- Al-substituted rutile TiO2 with interstitial hydrogen (8-f.u. supercell, 1 Al_Ti, 1 H_i), lowest arrangement found, (110) film at +2% biaxial strain, space group P1, the ideal rutile cell's axes a ≤ b: r2SCAN+rVV10 (remark: this method missed its lab check; the cell is polar, so this may be a frozen ferroelectric's response; r2SCAN+rVV10 missed a lab check of how strain shifts anatase's soft mode; undoped rutile TiO2 comes out much too soft) polar soft-mode frequency ω_SM along a 47 cm^-1, ω_soft (E ∥ b) 47 cm^-1, soft-mode frequency along the c axis 47 cm^-1, soft-mode share of the a-axis lattice permittivity 0.24, relative weight of the soft mode in the phonon part of the permittivity (E ∥ b) 0.24, relative contribution of the soft mode to the lattice dielectric constant along c 0.89
- TiO2 in the rutile structure, (111) film strained 50% of the way to the lattice of WO2, space group C2/c, the ideal rutile cell's axes a ≤ b: DFT (LDA) (remark: the same calculation in r2SCAN+rVV10 missed its lab check; r2SCAN+rVV10 missed a lab check of how strain shifts anatase's soft mode; undoped rutile TiO2 comes out much too soft) polar soft-mode frequency ω_SM along a 113 cm^-1, ω_soft (E ∥ b) 113 cm^-1, soft-mode frequency along the c axis 92 cm^-1, soft-mode share of the a-axis lattice permittivity 0.24, relative weight of the soft mode in the phonon part of the permittivity (E ∥ b) 0.24, relative contribution of the soft mode to the lattice dielectric constant along c 0.41
- a (001) superlattice of rutile TiO2 and SiO2, 2 and 1 cation planes in turn, stress-free, space group P21/c, the ideal rutile cell's axes a ≤ b: r2SCAN+rVV10 (remark: this method missed its lab check; undoped rutile TiO2 comes out much too soft) polar soft-mode frequency ω_SM along a 172 cm^-1, ω_soft (E ∥ b) 171 cm^-1, soft-mode frequency along the c axis 272 cm^-1, soft-mode share of the a-axis lattice permittivity 0.49, relative weight of the soft mode in the phonon part of the permittivity (E ∥ b) 0.50, relative contribution of the soft mode to the lattice dielectric constant along c 0.95
- rock-salt MgO with 6 Be for Mg in 16 formula units, lowest arrangement found, stress-free, space group P1, pseudocubic axes a ≤ b ≤ c: DFT-PBEsol (remark: the same calculation in r2SCAN+rVV10 missed its lab check; the rock-salt cell is probably only metastable; the rock-salt cell is far from its ideal form) polar soft-mode frequency ω_SM along a 429 cm^-1, ω_soft (E ∥ b) 619 cm^-1, soft-mode frequency along the c axis 159 cm^-1, soft-mode share of the a-axis lattice permittivity 0.07, relative weight of the soft mode in the phonon part of the permittivity (E ∥ b) 0.09, relative contribution of the soft mode to the lattice dielectric constant along c 0.23
- Zr-substituted anatase TiO2 (1 Zr on Ti sites per 8 formula units), (001) film at -2% biaxial strain, space group P2, the ideal anatase cell's axes a ≤ b: DFT (LDA) (remark: the same calculation in r2SCAN+rVV10 missed its lab check; its symmetry isn't settled; r2SCAN+rVV10 missed a lab check of how strain shifts anatase's soft mode) polar soft-mode frequency ω_SM along a 259 cm^-1, ω_soft (E ∥ b) 259 cm^-1, soft-mode frequency along the c axis 301 cm^-1, soft-mode share of the a-axis lattice permittivity 0.17, relative weight of the soft mode in the phonon part of the permittivity (E ∥ b) 0.17, relative contribution of the soft mode to the lattice dielectric constant along c 0.33
- Sc-doped anatase TiO2 with 1 Sc on the Ti sublattice and 1 H at interstitial sites per 16 f.u., lowest arrangement found, stress-free, space group Pm, the ideal anatase cell's axes a ≤ b: DFT (LDA) (remark: the same calculation in r2SCAN+rVV10 missed its lab check) polar soft-mode frequency ω_SM along a 171 cm^-1, ω_soft (E ∥ b) 250 cm^-1, soft-mode frequency along the c axis 331 cm^-1, soft-mode share of the a-axis lattice permittivity 0.11, relative weight of the soft mode in the phonon part of the permittivity (E ∥ b) 0.53, relative contribution of the soft mode to the lattice dielectric constant along c 0.26
- Ge-substituted anatase TiO2 (5 Ge on Ti sites per 8 formula units), one quasi-random cell, stress-free, space group P2, the ideal anatase cell's axes a ≤ b: r2SCAN+rVV10 (remark: this method missed its lab check) polar soft-mode frequency ω_SM along a 311 cm^-1, ω_soft (E ∥ b) 311 cm^-1, soft-mode frequency along the c axis 341 cm^-1, soft-mode share of the a-axis lattice permittivity 0.25, relative weight of the soft mode in the phonon part of the permittivity (E ∥ b) 0.25, relative contribution of the soft mode to the lattice dielectric constant along c 0.12
- rutile TiO2 with 1 Ti replaced by Hf in a supercell of 8 formula units, (110) film clamped to the lattice of MoO2, space group Cm, the ideal rutile cell's axes a ≤ b: DFT (LDA) (remark: the same calculation in r2SCAN+rVV10 missed its lab check; for one orientation of the dopants; the cell is polar, so this may be a frozen ferroelectric's response; r2SCAN+rVV10 missed a lab check of how strain shifts anatase's soft mode; undoped rutile TiO2 comes out much too soft) polar soft-mode frequency ω_SM along a 188 cm^-1, ω_soft (E ∥ b) 188 cm^-1, soft-mode frequency along the c axis 129 cm^-1, soft-mode share of the a-axis lattice permittivity 0.56, relative weight of the soft mode in the phonon part of the permittivity (E ∥ b) 0.56, relative contribution of the soft mode to the lattice dielectric constant along c 0.10